First-principles data

| Crystal | Space group | Case | Functional | Remark | Result |
|---|---|---|---|---|---|
| LaNi2Ge2 (100) | I4/mmm | 6.2 Å film | DFT (PBEsol) | - | surface energy 1.50 J/m² |
| ordered Mg0.75Zn0.25O (11-20) | P3m1 | 6.6 Å film | HSE06@PBE | - | calculated smallest direct gap 4.043 eV |
| LaBiOSe2 (100) | P4/nmm | 8.2 Å film | revPBE | - | ionization potential 4.84 eV |
| ordered Hf0.5Zr0.5O2 | I4_1/a | - | PET-MAD-S 1.6 (machine-learned potential) | - | volume 11.2 Å³ per atom |
| LuReNiAl (110) | F-43m | 4.4 Å film | DFT (PBE) | doubtful: it includes the strain energy of another functional's geometry | surface energy 1.02 J/m² |
| MoSSe | - | sheet | DFT (PBEsol) | doubtful | ionization potential 6.02 eV |
| CoNiGeSi (001) | P2_1/m | 17.6 Å film | DFT-LDA | - | work function 4.69 eV |
| TaRe (100) | Cmmm | 11.0 Å film | DFT (PBEsol) | - | density of states within about 0.2 eV of the Fermi level 0.828 states/eV per atom |
| cadmium sulfide | - | slab cut parallel to the (110) plane, about 10 Å thick | HSE06@PBE | - | calculated band gap 2.49 eV |
| InGa2AsSb2 (11-20) | P3m1 | 8.6 Å film | DFT (PBEsol) | - | mean distance to the nearest neighbour 2.575 Å; distance between the film's outermost nuclei 7.091 Å; shortest distance between two atoms 2.436 Å |
| VAl | P4/mmm | (110) surface, 11.3 Å film | DFT (PBE) | - | work function 4.26 eV |
| indium oxide | C2/m | - | DFT (PBE) | - | shortest distance between two atoms 2.067 Å |